Simulation summary

rev-vdW-DF2 predicts that the band of the antisymmetric deformation of CH3 bonded to C (mixed with the scissor of CH2 bonded to two C; 2 modes per cell) at the reacting site after the step O-H* + O-Si(nPr)Cl2* → (O)2Si(nPr)Cl* + HCl (earlier: Si(nPr)Cl3 binds at O-H and loses Cl as HCl) on amorphous SiO₂ with a surface OH density of 4.1 nm⁻² (lateral cell size 1.5 nm²) (remark: not checked against measurements; one small patch, and a learned potential made the glass; the product may have lower forms) has an out-of-plane IR intensity per cell of 2.9 km/mol.
r2SCAN molecular dynamics predicts that the recoil ejection of HfF from the surface of amorphous HfO2 with 6.7 OH per nm², then modified (OH replaced by F: 6.7 per nm²) (kick along the outward normal to the group HfF as a whole with ligands that it shared with its neighbours, which has 4 Hf-O, 2 Hf-F and 1 F-Hf bonds to the surface and whose Hf lies 3.49 Å below the highest atom, 1.19 nm² cell at 0 K, one trajectory after a recoil of 25.7 eV, the departing fragment being the kicked atoms with any ligands that hung on them, less any that have broken away) (remark: a learned potential made the glass) has a restoring force on the departing fragment at 10.27 fs of 7.23 eV/Å, a restoring force on the departing fragment at 21.75 fs of 8.52 eV/Å, a restoring force on the departing fragment at 34.23 fs of 7.20 eV/Å, a restoring force on the departing fragment at 47.89 fs of 1.95 eV/Å, a restoring force on the departing fragment at 61.44 fs of 6.44 eV/Å and a restoring force on the departing fragment at 78.47 fs of 5.63 eV/Å.